Calculated properties

HfNbMn$_{2}$ (space group P4/mmm) by LDA => net magnetization 0.00 μB per atom
YHoGa4 (space group F-43m), 1 + 1 superlattice by BEEF-vdW => net magnetization 0.61 μB per atom
CoNiGa$_{2}$ (space group P4/mmm), m/n superlattice, m = 3, n = 3 by LDA => net magnetization 0.04 μB per atom
Pt2Co (space group I4/mmm) by TASK => net magnetization 0.98 μB per atom
LuScMn$_{2}$Ru$_{2}$Si$_{4}$ (space group C222) by PBEsol => net magnetization 0.53 μB per atom
NbVSe$_{4}$ (space group R3m), m/n superlattice, m = 1, n = 1 by v2-sregTM => net magnetization 0.15 μB per atom
Gd$_{4}$BiSbO$_{4}$ (space group P4/mmm), m/n superlattice, m = 1, n = 1 by HSE06 => net magnetization 2.80 μB per atom
TiCo$_{2}$Cu (space group P4/mmm) by PBEsol => net magnetization 0.17 μB per atom
Co4NiAg (space group Amm2) by vdW-DF-cx => net magnetization 1.19 μB per atom
Rb2MnBr4 (space group I4/mmm) by MGGAC (remark: not the ground state) => net magnetization 0.71 μB per atom
GdRuPd (space group Imma) by r2SCAN => net magnetization 2.34 μB per atom
NbTaCo$_{3}$Ir (space group R3m) by PBEsol => net magnetization 0.16 μB per atom
GdYIn2Al4 (space group P4/mmm), 2 + 2 superlattice by HSE06 => net magnetization 0.89 μB per atom
FeCo$_{3}$Ga$_{2}$ (space group Cmmm) by WC => net magnetization 0.86 μB per atom
TaFe$_{2}$Ni$_{2}$Zn (space group Imm2), m/n superlattice, m = 1, n = 1 by mBEEF => net magnetization 0.81 μB per atom
Mn$_{2}$Co$_{2}$SiGe (space group P$\bar{6}$m2), m/n superlattice, m = 1, n = 1 by LDA => net magnetization 0.80 μB per atom